polar orthorhombic (Pca21) ZrO2 with Gd on 6.25% of the cation sites, Sc on 6.25% of the cation sites and compensating vacancies on 3.12% of the O sites, stress-free, one quasi-random Zr28Gd2Sc2O62 cell, uniform polarization reversal with the polar and spacer layers swapping roles / r2SCAN+rVV10 (remark: this method missed its lab check; a more distorted form of the stress-free polar phase is lower; real films switch at far lower fields) / intrinsic coercive field from the path's steepest slope (forward) 5.2 MV/cm / intrinsic coercive field from the path's steepest slope (backward) 3.1 MV/cm
chlorine loss from adsorbed MoOCl3 (MoOCl3* → MoOCl2* + Cl*) on the Mo/Si-terminated (110) slab of tetragonal MoSi2 / rev-vdW-DF2 / Mo-Cl distance in the transition state (breaking bond) 3.37 Å / magnitude of the transition state's imaginary frequency (rigid slab) 71 cm-1 / net Bader charge on the adsorbate in the transition state -1.46 e / zero-point correction to the forward barrier -0.02 eV
isolated neutral Ru–Lu atom pair, lowest electronic state found, head-on collision, by centre-of-mass energy / scalar-relativistic LDA (remark: not checked against measurements) / distance of closest approach (at 1 eV) 1.626 Å / distance of closest approach (at 3 eV) 1.583 Å / distance of closest approach (at 10 eV) 1.487 Å / distance of closest approach (at 30 eV) 1.340 Å / distance of closest approach (at 100 eV) 1.131 Å / distance of closest approach (at 300 eV) 0.925 Å
the gas-phase dissociative ionization e⁻ + AlF3(C2H4) → AlF2(C2H4)⁺ + F + 2 e⁻ / B2GP-PLYP-D3(BJ)//ωB97X-D3(BJ) (remark: not checked against measurements) / thermochemical threshold energy at 0 K 13.61 eV
the gas-phase dissociation nBu⁻ → nPr⁻ + CH2, parent molecule: butyl radical / ωB97M-V//ωB97X-D3(BJ) (remark: not checked against measurements; the ion is at best metastable) / dissociation energy at 0 K 4.24 eV
amorphous InGaZnO4, Ga atom (bonded to 4 O; 2.23 Å from the defect) at an O vacancy (charge +2; the missing O was bonded to 1 In, 2 Ga and 1 Zn; nearest metals Ga at 2.2 Å, Ga at 2.2 Å, In at 2.3 Å, Zn at 2.7 Å and In at 3.3 Å) / HSE06 on r2SCAN geometries (remark: such values missed their lab check; a learned potential made the glass) / quadrupole coupling C_Q of ⁷¹Ga -7.0 MHz
the reaction Ru(chd)(CO)3* → Ru(cyclo[CH2CHCHCHCHCH])(CO)3* + H* on Ru(10-15), chd: 1,3-cyclohexadiene / rev-vdW-DF2 (remark: this method puts whole depositions too far uphill) / reaction energy (each species adsorbed separately) -1.17 eV
(CH3)3CNH adsorbate on Mo(111) / optB88-vdW//rev-vdW-DF2 (remark: the same calculation in rev-vdW-DF2 missed its lab check) / formation energy (against CH4(g), NH3(g) and H2(g)) 0.95 eV
the gas-phase reaction Co(guan)3 → Co(guan)2 + guan, guan: N,N'-diisopropyl-2-dimethylamidoguanidinato / a collision-limit estimate on ωB97M(2)//PBE0-D3(BJ) (remark: not checked against measurements; the functionals disagree widely; far from the other functionals; a ground state's spin is unsure) / log10 of an upper bound on the high-pressure rate constant in s⁻¹ (200 °C) 0.7 / log10 of an upper bound on the high-pressure rate constant in s⁻¹ (300 °C) 4.7 / log10 of an upper bound on the high-pressure rate constant in s⁻¹ (400 °C) 7.4
aqueous In(OH)2(H2O)-AsH2 + HF reaction (In–As cleavage, InAs cluster model), 3 further explicit waters, etchant at 1 mol/L, a path on which the metal first binds the new group / PBE0-D3(BJ)/SMD//B3LYP-D4 (remark: this method missed its lab check; includes the metal's uptake of water; the metal may hold too few waters) / Gibbs energy of the reactant complex relative to the separated reactants (25 °C) -20.8 kJ/mol / Gibbs energy of the first intermediate relative to the separated reactants (with the bond whole and a new group other than water on the metal, 25 °C) -2.7 kJ/mol / Gibbs energy of the second transition state relative to the separated reactants (3 H transfers, 25 °C) 57.3 kJ/mol / Gibbs energy of the second intermediate relative to the separated reactants (with the bond whole and a new group other than water on the metal, 25 °C) 19.8 kJ/mol / Gibbs energy of the third transition state relative to the separated reactants (In-As breaks, 25 °C) 38.9 kJ/mol / Gibbs energy of the product complex relative to the separated reactants (25 °C) 28.3 kJ/mol
TaC (tantalum carbide) (Fm-3m), B bound to the C vacancy, B next to 6 Ta, including the vacancy's formation, B taken from B2H6 with release of H2, removed C referred to the pure element / r²SCAN (remark: not checked against measurements) / solution energy (without zero-point energy) 0.09 eV / solution energy (with zero-point energy) -0.23 eV
gas-phase reaction MoOCl4 + SiH(OSiH3)3 → MoH(OSi(OSiH3)3)Cl4, second reactant: a molecular model of a hydride; surface modeled: silica / transition-state theory with Eckart tunneling on PW6B95-D3(BJ)//ωB97X-D3(BJ) (remark: not checked against measurements) / log10 of the rate constant in cm³ molecule⁻¹ s⁻¹ (100 °C, high-pressure limit) -27.7 / log10 of the rate constant in cm³ molecule⁻¹ s⁻¹ (200 °C, high-pressure limit) -25.3 / log10 of the rate constant in cm³ molecule⁻¹ s⁻¹ (300 °C, high-pressure limit) -23.7 / log10 of the rate constant in cm³ molecule⁻¹ s⁻¹ (400 °C, high-pressure limit) -22.5
one In dopant at a first-layer Ir lattice site of the Ir(111) slab / rev-vdW-DF2 / height of In above the clean surface's top atoms 0.60 Å / displacement of In from the lattice site 0.60 Å / distance from In to the nearest Ir 2.85 Å / Bader charge of In 0.69 e / largest displacement of a host atom 0.05 Å
Cu (copper) (Fm-3m), H on an interstitial site at the 90° (edge) 1/2⟨110⟩ dislocation, Burgers vector 1/2⟨110⟩, line along ⟨112⟩, glide plane (111), one defect per 8.7 Å of line / GGA-PBEsol (remark: the same calculation in r2SCAN missed its lab check) / binding energy to the dislocation (positive if they attract) 0.12 eV
an isolated pair of neutral Br atoms, lowest electronic state found / scalar-relativistic r2SCAN / energy of the next electron configuration found above the lowest (0.3 Å apart) 0.86 eV / energy of the next electron configuration found above the lowest (0.35 Å apart) 0.86 eV / energy of the next electron configuration found above the lowest (0.4 Å apart) 0.18 eV / energy of the next electron configuration found above the lowest (0.5 Å apart) 0.89 eV / energy of the next electron configuration found above the lowest (0.6 Å apart) 0.85 eV / energy of the next electron configuration found above the lowest (0.7 Å apart) 0.64 eV
tetragonal (P4mm) PbTiO3(001) sandwiched between SrO-terminated SrRuO3(001) electrodes under short-circuit conditions, 17 cation planes thick, ending in TiO2, at -1% biaxial strain, cubic perovskite SrRuO3 strained to fit the film, abrupt single-domain model / LDA on r2SCAN+rVV10 geometries (remark: the same calculation in r2SCAN+rVV10 missed its lab check; sensitive to spin; carriers spilled into the film in r2SCAN+rVV10, so barriers and fields reflect a pinned band edge, not the interface; includes any change in the interface's bonding) / change in the electron barrier on polarization switching (pointing away from the electrode minus toward it) 1.44 eV